Simulation summary

CCSD(T)//ωB97X-D3(BJ) run on reaction PtBr₂(CO)(g) + e⁻ → PtBr₂⁺(g) + CO(g) + 2e⁻ (remark: not checked against measurements; a ground state's spin is unsure) finished: thermodynamic threshold energy at 0 K = 11.66 eV
r2SCAN+rVV10//rev-vdW-DF2 run on adsorbed layer of O atoms on Ir(211), periodic surface cell of 1.09 square nanometres (remark: the surface itself rearranges; a forced packing, past saturation) finished: average formation energy per adsorbate at a coverage of 20.1 nm⁻², relative to gas-phase O₂ = -1.12 eV
rev-vdW-DF2//r2SCAN+rVV10 run on initially bare TiN(100) with 5.6 N per nm² removed and 2 O put in place of each, reaction N(surface) + 2 H2O(g) → 2 O(surface) + NH3(g) + 1/2 H2(g), in-plane supercell area: 0.71 nm2 (remark: not checked against measurements; a rebuilt layer, which a real surface needn't reach) finished: integral reaction energy at this coverage, averaged from zero coverage = -1.93 eV, incremental reaction energy, averaged from 2.8 per nm² up to this coverage = -2.48 eV
ωB97M-V/C-PCM//B3LYP-D4 run on aqueous cleavage of the Si-N bond of Si(OH)3-N(SiH3)2 (a cluster model of silicon nitride) by water (helped by NH4⁺), 3 extra explicit H2O, [etchant] = 1 M, associative pathway (remark: this method missed its lab check) finished: ΔG(separated reactants → reactant complex) at 25 °C = 17.8 kJ/mol, Gibbs free energy of the first transition state (Si-O bond formation and H transfer) relative to the separated reactants at 25 °C = 103.3 kJ/mol, relative Gibbs energy of the intermediate adduct (25 °C, separated reactants taken as zero) = 93.5 kJ/mol, ΔGPC relative to isolated reactants (T = 25 °C) = 3.4 kJ/mol